First-principles data

monoclinic C1 Li1 O2 (space group P2_1/c) by LDA (remark: doubtful) → hole mass (harmonic mean over directions) 1.742 m_e
monoclinic ordered GaP0.75As0.25 (space group Cm), -3% uniaxial strain parallel to [010] by SCAN → hole mass (harmonic mean over directions) 0.193 m_e